{"formula": "amorphous multicomponent oxide with In, Ga and Zn cations in a mole ratio of 5:1:3", "case": "Ga atom (neighbours O at 1.80, 1.86 and 1.87 Å; H at 1.70 Å; nearest metal In at 2.95 Å; 1.7 Å from the defect) at an O vacancy holding one H (charge +1; as H on metal; the missing O was bonded to 2 In, 1 Ga and 1 Zn; nearest metals Ga at 2.0 Å, In at 2.3 Å, In at 2.5 Å, Zn at 2.5 Å and In at 3.4 Å)", "xc": "r²SCAN", "remark": "such values missed their lab check; a learned potential made the glass", "⁷¹Ga C_Q [MHz]": -18.5, "asymmetry parameter of the nuclear quadrupole interaction": 0.66}
{"formula": "SiI3CH3 adsorbed on Si-terminated TiSi(210) (axes b < c < a)", "xc": "r2SCAN+rVV10//rev-vdW-DF2", "remark": "the same calculation in rev-vdW-DF2 missed its lab check; an adsorbate has partly split; some starts fell apart, so it may be short-lived", "ΔE_ads (negative for stable adsorption) [eV]": -1.87, "formation energy relative to CH₄(g), SiH₄(g), HI(g) and H₂(g) [eV]": -3.90}
{"formula": "phosphorus substituted for molybdenum at the (103)[010] symmetrical tilt grain boundary in C11b-structured MoSi₂", "case": "one solute atom per 0.99 nm²", "xc": "r²SCAN", "remark": "not checked against measurements", "E_seg,min (from a substitutional site in bulk MoSi₂, negative if bound) [eV]": -1.49}
{"formula": "L10 CuAu", "case": "r2SCAN structure", "xc": "r2SCAN with spin–orbit coupling", "remark": "the lattice has imaginary phonons at 295 K in one or more functionals", "average carrier speed at the Fermi level [×10⁵ m/s]": 11.7}
{"formula": "SiF₃(ads) → SiF₂(ads) + F(ads) on the Rh(111) surface", "xc": "rev-vdW-DF2", "F-Si separation at the saddle point for the dissociating bond [Å]": 2.49, "ν‡ (magnitude of the imaginary frequency, fixed slab) [cm^-1]": 177, "net atomic Bader charges summed over the adsorbate in the transition state [e]": -0.05, "zero-point energy correction to the forward activation energy [eV]": -0.04}
{"formula": "C₂H₆ adsorbed on Si-terminated MnP-type RhSi(011) (axes b < a < c)", "xc": "RPBE//rev-vdW-DF2", "remark": "the same calculation in rev-vdW-DF2 missed its lab check", "ΔE_ads (negative for stable adsorption) [eV]": 0.16, "formation energy referenced to gas-phase CH₄ and H₂ [eV]": 0.98}
{"formula": "C on the Si site at the Σ11 (113)[11̄0] symmetric tilt grain boundary in fluorite NiSi₂", "case": "substituting for Si 0.6 Å from the boundary plane, one solute atom per 0.72 nm²", "xc": "r²SCAN", "remark": "not checked against measurements; the solute relaxes over 1 Å off that site", "segregation energy from substitutional solution in the NiSi₂ bulk (negative when the solute is bound) [eV]": -1.56}
{"formula": "the reaction CH2OH* → CHOH* + H* on Si-terminated C54-TiSi2(111)", "xc": "rev-vdW-DF2", "remark": "not checked against measurements", "ΔE of reaction with adsorbates at infinite separation [eV]": 0.43}
{"formula": "ruthenium", "sg": "P6₃/mmc", "case": "randomly placed interstitial B atoms, 12.0 per 100 lattice sites", "xc": "PBEsol", "D_calc [g cm⁻³]": 11.9, "ΔV/V0 vs. the defect-free crystal with equal site count (uncertainty ≥ 0.5 percentage points) [%]": 7.6}
{"formula": "gas-phase reaction RhO2 → Rh + O2", "xc": "CCSD(T)//PBE0-D3(BJ)", "remark": "the same calculation in ωB97M-V missed its lab check on main-group barriers; the saddle lies below the separated products; a large T1 diagnostic; the program warned about an electronic state", "activation enthalpy ΔH‡ at 298 K, one step [kJ/mol]": 364.4}
{"formula": "gas-phase reaction [GaEtCl2]2 → 2 GaEtCl2", "xc": "a collision-limit estimate on CCSD(T)//PBE0-D3(BJ)", "remark": "not checked against measurements", "common logarithm of an upper bound on the high-pressure-limit rate constant in s⁻¹ at 200 °C": 8.1, "common logarithm of an upper bound on the high-pressure-limit rate constant in s⁻¹ at 300 °C": 10.2, "common logarithm of an upper bound on the high-pressure-limit rate constant in s⁻¹ at 400 °C": 11.6}
{"formula": "gaseous YFCl2", "case": "name: dichlorofluoroyttrium", "xc": "binary-encounter-Bethe (BEB) theory on Hartree-Fock orbitals with an ωB97M-V threshold", "remark": "not checked against measurements; Hartree-Fock's electronic state may differ from DFT's", "rate coefficient for ionization by electron impact (Maxwell–Boltzmann distribution, k_BT_e = 2 eV) [m³/s]": 1.6e-16, "rate coefficient for ionization by electron impact (Maxwell–Boltzmann distribution, k_BT_e = 3 eV) [m³/s]": 1.7e-15, "rate coefficient for ionization by electron impact (Maxwell–Boltzmann distribution, k_BT_e = 5 eV) [m³/s]": 1.3e-14, "rate coefficient for ionization by electron impact (Maxwell–Boltzmann distribution, k_BT_e = 10 eV) [m³/s]": 7.2e-14}
{"formula": "amorphous multicomponent oxide with In, Ga and Zn cations in a mole ratio of 4:2:3", "case": "O atom (bonded to 1 In, 1 Ga and 2 Zn; 3.92 Å from the defect) at interstitial H (charge -1; as H on metal; nearest metals In at 1.9 Å, Ga at 2.0 Å, Ga at 2.1 Å, Ga at 2.8 Å and Zn at 3.4 Å)", "xc": "r²SCAN", "remark": "such values missed their lab check; a learned potential made the glass; usually not the lowest form at this charge", "¹⁷O C_Q [MHz]": -2.03, "asymmetry parameter of the nuclear quadrupole interaction": 0.63}
{"formula": "reaction MoCp2Cl2* + Al(CH3)2* → MoCp2Cl* + Al(CH3)2Cl* on Mo(110)", "xc": "harmonic transition-state theory on rev-vdW-DF2", "remark": "this method missed its lab check on barriers; only an estimate, as no saddle converged", "log10 k_fwd (s⁻¹ per site, unit coverages) at 200 °C": 0.1, "log10 k_fwd (s⁻¹ per site, unit coverages) at 300 °C": 2.3, "log10 k_fwd (s⁻¹ per site, unit coverages) at 400 °C": 3.8, "log10 of the reverse rate coefficient in s⁻¹ per surface site at 300 °C, for unit coverages of the reacting species": -21.7}
{"formula": "sulfur–tellurium neutral-atom pair in isolation", "case": "lowest electronic state found", "xc": "scalar-relativistic r2SCAN", "remark": "the basis may hold a barely bound electron too tightly", "energy spacing of the two most stable electronic configurations identified at an interatomic distance of 0.4 Å [eV]": 0.91}
{"formula": "amorphous ternary oxide containing gallium and zinc in a mole ratio of 2 to 1", "case": "Ga atom (bonded to 4 O; 2.36 Å from the defect) at an O vacancy holding one H (charge -1; as H on metal; the missing O was bonded to 3 Ga; nearest metals Ga at 1.8 Å, Ga at 2.4 Å, Ga at 2.5 Å, Ga at 2.6 Å and Zn at 3.0 Å)", "xc": "r²SCAN", "remark": "such values missed their lab check; a learned potential made the glass; metals trap two of the electrons, and in HSE06 such forms are almost never as stable as charge +1", "⁷¹Ga C_Q [MHz]": 27.3, "asymmetry parameter of the nuclear quadrupole interaction": 0.20}
{"formula": "Si(001)-(2×1):H with one Ga atom in the nearest like top-layer position not directly bonded to the reaction site, which is itself not part of the H coverage", "case": "reaction Cl* + H* → HCl(g) (recombinative desorption) at the two atoms of one dimer (Si-Cl and Si-H), no H on Ga, 2.36 nm² cell", "xc": "r2SCAN+rVV10", "remark": "the saddle may be that of another motion", "E_ZPE(TS) − E_ZPE(initial state) [eV]": -0.06}
{"formula": "the gas-phase dissociation GeMe2Br → GeMeBr + CH3", "xc": "CCSD(T)//ωB97X-D3(BJ)", "remark": "not checked against measurements", "bond dissociation energy (BDE) at 0 K [eV]": 1.71}
{"formula": "amorphous In-Ga-Zn oxide (In:Ga:Zn = 1:3:2)", "case": "Ga atom (bonded to 4 O; 3.08 Å from the defect) at an O vacancy holding one H (charge -1; as H on metal; the missing O was bonded to 2 Ga and 1 Zn; nearest metals Zn at 1.9 Å, Ga at 2.0 Å, Ga at 2.7 Å, Ga at 3.2 Å and In at 3.4 Å)", "xc": "LAK on r2SCAN geometries", "remark": "such values missed their lab check; a learned potential made the glass; metals trap two of the electrons, and in HSE06 such forms are almost never as stable as charge +1", "⁷¹Ga C_Q [MHz]": 28.5}
{"formula": "eta2-CuAl", "sg": "C2/m", "xc": "PBEsol + Boltzmann transport", "remark": "the same calculation in r2SCAN missed its lab check", "ρxx at 373 K (phonon-limited, along a) [uOhm cm]": 7.40, "phonon-limited resistivity at 373 K, yy component, along b [uOhm cm]": 5.11, "electron–phonon-limited resistivity ρzz(373 K) [uOhm cm]": 6.23, "phonon-limited ρxz at T = 373 K [uOhm cm]": 0.870, "ρph,avg at 373 K (average over directions) [uOhm cm]": 6.04}
{"formula": "reduced-density amorphous InGaZnO₄ (ρ = 5.53 g cm⁻³)", "case": "O atom (bonded to 1 Ga and 2 Zn; 2.76 Å from the defect) at interstitial H (charge +1; as a hydroxyl; nearest metals Ga at 2.3 Å, Ga at 2.3 Å, Zn at 2.5 Å, In at 2.9 Å and In at 3.0 Å)", "xc": "LAK on r2SCAN geometries", "remark": "such values missed their lab check; a learned potential made the glass; includes a lasting rearrangement of the glass", "¹⁷O C_Q [MHz]": 4.52}
{"formula": "atomic H adsorbed on α-cristobalite SiO2(101) with 4.9 Si-H per nm²", "case": "coverage 0.61 per nm²", "xc": "rev-vdW-DF2//r2SCAN+rVV10", "remark": "not checked against measurements; at best metastable, as a reacted form is lower in r2SCAN+rVV10", "binding energy to the surface (negative if bound) [eV]": -0.07, "energy of adsorption from half an isolated H₂ molecule [eV]": 2.36}
{"formula": "gas-phase dissociative electron attachment e⁻ + Ta(NtBu)(NH2) → Ta(NtBu) + NH2⁻", "xc": "r2SCAN-D4//ωB97X-D3(BJ)", "remark": "not checked against measurements", "reaction threshold energy from thermochemistry at 0 K [eV]": 3.63}
{"formula": "a free-standing (-111) film of 5 cation layers cut from monoclinic (P21/c) Hf0.5Zr0.5O2", "case": "Hf and Zr in alternate planes, with 1 NH3 taken up on each face per 44 Å² cell", "xc": "r2SCAN+rVV10", "remark": "the same calculation in HSE06 missed its lab check; sensitive to the arrangement of H; the k-mesh can miss a band edge", "ionisation potential from the bulk valence band maximum averaged over the two faces [eV]": 5.68}